First-principles data

| Crystal | Symmetry | System | Method | C–Ti bond length at the defect [Å] | Total spin moment m_spin [μB] |
|---|---|---|---|---|---|
| wurtzite AlN | P63mc | C on N's site next to Ti on Al's site, charge 0, C3v symmetry | r²SCAN | 1.901 | 0 |